First-principles data

formula  case  theory  remark  result
a single Co adatom on Co(0001) with Si in a quarter of its top layer  -  r2SCAN+rVV10  this method missed its lab check on metal adatoms; the added element's arrangement is assumed  adatom adsorption energy, E_ads = E(slab+atom) − E(slab) − E(atom) -3.344 eV
F on O's site in amorphous In-Ga oxide (In:Ga = 1:1)  mean over sites  DD-PBE0  a learned potential made the glass; not checked against measurements; some sites trap no further electrons; some of its traps are shallow in r2SCAN, and may ionise in a larger cell  charge-state transition level (1+/1-) under the CBM -0.39 eV